## monoclinic zirconium dioxide (space group P2_1/c), Si_Zr center, charge -1, spin 1/2, about C1 symmetry, nucleus: Zr with 7 O at 2.04 to 2.28 Å, 3.46 Å from the atom with the most spin
HSE06 results
remark: the isotropic part is numerically unsure by about 3 MHz; the isotropic part lacks core polarization
⁹¹Zr isotropic hyperfine coupling constant: -8.28 MHz